First-principles data

Task: estimate the hybrid DFT (HSE06) result for Cs4 Ge2 Pb1 Sn1 [No. 82].
Answer: calculated bandgap energy 1.16 eV

Task: estimate the r2SCAN+rVV10 result for sphalerite ZnTe.
Answer: formation energy -0.53 eV per atom
When it is measured, the formation enthalpy is -28.5 kcal/mol (298 K).

Task: estimate the DFT (r2SCAN) result for Au2 Ta1 [No. 139].
Answer: formation energy -0.08 eV per atom

Task: estimate the RPBE result for a (1 1 2) slab of Cu4 In1 Ni2 Sb1 [No. 115] (remark: relaxed again to a c axis 29% longer than its try's).
Answer: RPBE ΔE_ads(*H) -0.36 eV

Q: What does DFT (r2SCAN) give for Al1 Cu1 Y1 [No. 189]?
A: The root mean square Fermi velocity is 4.16 10⁵ m/s.

Q: What does DFT (r2SCAN) give for Mo1 O6 Sr3 [No. 1]?
A: The bulk modulus B_0 is 101 GPa.

Task: estimate the r2SCAN+rVV10 result for Bi1 Ga1 Sn2 [No. 122].
Answer: net spin moment 0.00 μ_B/atom

Q: What does DFT (LDA) give for Ge1 Se1 [No. 62]?
A: The bulk modulus B_0 is 34 GPa.

Task: estimate the HSE06+D3 result for Cl6 Cu2 Hf1 [No. 148].
Answer: calculated bandgap energy 3.56 eV

Task: estimate the DFT (r2SCAN) result for a (10-10) slab of Be1 Ru7 Ti6 [No. 148].
Answer: electron work function 4.22 eV

Task: estimate the DFT (r2SCAN) result for Sr15GeO16 [R3m].
Answer: net spin moment 0.00 μ_B/atom

Q: What does r2SCAN+rVV10 give for Cs2 S4 Sn1 Te1 [No. 140]?
A: The D_calc is 4.35 g cm⁻³, the energy relative to the most stable decomposition products is 32 meV per atom and the crystal binding energy relative to isolated atoms is 3.33 eV per atom.

Q: What does DFT (r2SCAN) give for Ag1 Ir1 S2 [No. 160]?
A: The net spin moment is 0.00 μ_B/atom.

Q: What does DFT (r2SCAN) give for a (1 1 1) slab of Ag1 Ga1 Lu2 [No. 225]?
A: The surface energy is 1.33 J/m^2.

Task: estimate the DFT (r2SCAN) result for As2 Ca10 S7 [No. 14].
Answer: formation energy -2.16 eV per atom

Q: What does DFT (r2SCAN) give for Hf8 N7 Pt2 [No. 160]?
A: The formation energy is -1.68 eV per atom.

Q: What does DFT (r2SCAN) give for ordered Ba0.875Ca0.125O2 [No. 139]?
A: The formation energy is -2.06 eV per atom.

Task: estimate the DFT (r2SCAN) result for Al1 Mn1 Zr1 [No. 74].
Answer: net spin moment 0.80 μ_B/atom

Task: estimate the r2SCAN+rVV10 result for CdAl2SiSb4 [I-42m].
Answer: shear modulus 29 GPa and Young's modulus E 75 GPa

Task: estimate the r2SCAN+rVV10 result for Gd2IrTe [Cmcm] (remark: the magnetic order is undecided).
Answer: largest atom-resolved magnetic moment 7.14 μ_B, spontaneous magnetization 1.65 T, abs(P(E_F)) 46 % and energy advantage of parallel spin alignment over the best alternative arrangement 2 meV per magnetic atom

Q: What does DFT (r2SCAN) give for a (1 1 2) slab of ordered Hf0.5Ti0.5Pd [No. 139]?
A: The electron work function is 3.94 eV.

Task: estimate the DFT (r2SCAN) result for Cl1 Sc1 Se1 [No. 59].
Answer: clamped-ion permittivity ε_∞ computed with the r2SCAN functional 5.51

Task: estimate the DFT (r2SCAN) result for interstitial H in MoTc2Si [Fm-3m].
Answer: binding energy of an extra hydrogen atom to the host lattice -0.98 eV and partial atomic volume of a single added H atom 3.1 Å³

Task: estimate the DFT (PBEsol) result for a (2 1 0) slab of C1 Os2 Si1 W3 [No. 227].
Answer: surface energy 3.10 J/m^2